Computed values

formula & space group & case & method & remark & result \\
\hline
CsCl-type MgPd & Pm-3m & +1% uniaxial strain along [001] & DFT-r2SCAN & - & density of states within about 0.2 eV of the Fermi level 0.406 states/eV per atom; energy relative to the unstrained cell -0.219 meV/atom; uniaxial stress, positive in tension -0.944 GPa \\
NiZnS$_{2}$ & No. 12 & - & DFT-PBE & doubtful & density of states within about 0.2 eV of the Fermi level 0.142 states/eV per atom \\
TiNi$_{3}$ & No. 221 & fixed FeNi$_{3}$ cell & DFT-PBEsol & doubtful & density of states within about 0.2 eV of the Fermi level 0.226 states/eV per atom \\
CoCu3 & Pm-3m & - & DFT-PBE & - & density of states within about 0.2 eV of the Fermi level 1.060 states/eV per atom; mean Fermi velocity 2.173 10⁵ m/s; spin polarisation near the Fermi level -71.85 %; largest spin moment on one atom 1.400 μB \\
TiMoRu$_{3}$Co$_{3}$ & No. 99 & at 6 gigapascals & DFT-PBEsol & - & density of states within about 0.2 eV of the Fermi level 1.105 states/eV per atom \\
LaPt$_{3}$B & No. 221 & at 4 gigapascals & DFT-PBEsol & - & density of states within about 0.2 eV of the Fermi level 0.740 states/eV per atom \\
Zn$_{2}$SbBr & No. 156 & - & rev-vdW-DF2 & - & density of states within about 0.2 eV of the Fermi level 0.160 states/eV per atom \\
Ti$_{2}$PtPdSi$_{4}$ & No. 6 & uniaxial strain ∥ [010]: +1% & optB88-vdW & - & density of states within about 0.2 eV of the Fermi level 0.432 states/eV per atom \\
MoReSe$_{4}$ & - & sheet & DFT-PBEsol & - & density of states within about 0.2 eV of the Fermi level 0.477 states/eV per atom \\
Na$_{3}$Pb$_{2}$ & No. 12 & [001], [010] shear strain component = +1.5% & DFT-PBE & doubtful & density of states within about 0.2 eV of the Fermi level 0.295 states/eV per atom \\
MnPtAlSn & No. 216 & - & DFT-r2SCAN & - & density of states within about 0.2 eV of the Fermi level 0.326 states/eV per atom; mean Fermi velocity 5.592 10⁵ m/s; spin polarisation near the Fermi level 63.73 %; largest spin moment on one atom 3.981 μB \\
FeCoNi & No. 44 & uniaxial strain ∥ [010]: +1% & DFT-PBEsol & - & density of states within about 0.2 eV of the Fermi level 1.118 states/eV per atom; mean Fermi velocity 2.502 10⁵ m/s; spin polarisation near the Fermi level -65.59 %; largest spin moment on one atom 2.508 μB; energy relative to the unstrained cell 0.531 meV/atom; uniaxial stress, positive in tension 1.567 GPa \\
2H-tantalum(IV) sulfide & - & - & DFT (LDA) & - & density of states within about 0.2 eV of the Fermi level 0.741 states/eV per atom \\
ordered Hf$_{0.75}$Ti$_{0.25}$N & No. 65 & - & DFT-PBE & - & density of states within about 0.2 eV of the Fermi level 0.365 states/eV per atom \\
Ti$_{2}$HfCN$_{2}$ & No. 139 & uniaxial strain ∥ [001]: -1.5% & DFT-PBEsol & - & density of states within about 0.2 eV of the Fermi level 0.355 states/eV per atom; energy relative to the unstrained cell 4.544 meV/atom; uniaxial stress, positive in tension -9.776 GPa \\
TaVO4 & Cmmm & on the lattice of TaNbO4 & DFT-PBEsol & - & density of states within about 0.2 eV of the Fermi level 0.484 states/eV per atom; spin polarisation near the Fermi level 81.70 %; largest spin moment on one atom 1.607 μB \\